Simulation summary

[MACE-MPA-0 (machine-learned potential)] ScPtPdNi (Pmmm), neutral Ni-site vacancy, 32-atom cell, μi = μi(pure element): energy of formation = 1.1 eV
[mBEEF] KLi2SbSe4 (I-42m) (remark: doubtful: it includes the strain energy of another functional's geometry): E_f = -0.9 eV atom⁻¹
[r2SCAN] Sc2S (P63mc): lattice parameter a = 3.542 Å, cell length c = 11.43 Å
[HISS] ScAuIn(10-10) slab (P63/mmc), 12.4 Å thick film (remark: doubtful: it includes the strain energy of another functional's geometry): surface energy per unit area = 1.4 J/m²
[PBEsol] L12 Pt3In, Al replacing Pt, 1 of 24 replaced: mean density of states in a window of roughly ±0.4 eV centred on EF = 0.551 states/eV per atom
[HSE06] Ca3CuN2O(110) slab (P4/mmm), 12.3 Å thick film: mean density of states in a window of roughly ±0.2 eV centred on EF = 0.309 states/eV per atom
[PBEsol] Fr4HfTe4(110) slab (I-42m), 10.9 Å thick film: surface energy per unit area = 0.2 J/m²
[LDA] NbRh(100) slab (Pmma), 6.8 Å thick film (remark: doubtful: it includes the strain energy of another functional's geometry): surface energy per unit area = 2.6 J/m²
[PBEsol] Lu2Zr2O7 (C2/m): electron effective mass = 0.49 m_0
[r2SCAN] La4PdAg3 (P4/mmm), Zn substituting for Pd, 1 in 4: lattice parameter a = 3.772 Å, cell length c = 15.20 Å, average distance from the impurity site to the 8 nearest atoms = 3.250 Å, relative change in volume per atom = 0.358 %
[r²SCAN+D3(BJ)-ATM] Ba2ThCu2Se5 (C2/m), (010) surface, 4.2 Å film: electron affinity χ = 2.5 eV
[PBEsol] Mn5Co(10-10) slab (P-62m), 14.7 Å thick film: surface energy per unit area = 3.6 J/m²
[PBEsol] Sc3Ir2Cu(110) slab (P4/mmm), 6.7 Å thick film: surface energy per unit area = 1.7 J/m²
[HSE06] Ga3Al2P3Sb2(11-20) slab (R3m), 6.1 Å thick film: calculated minimum direct energy gap = 0.801 eV
[optPBE-vdW] Mg6PtGa2 (P31m), In replacing Mg (13-fold site), 1 of 36 replaced (remark: doubtful: it includes the strain energy of another functional's geometry): substitution energy = 0.3 eV
[HSE06] Cr3Si-type Nb3Rh, W replacing Nb, 4.17% W doping: mean density of states in a window of roughly ±0.4 eV centred on EF = 0.584 states/eV per atom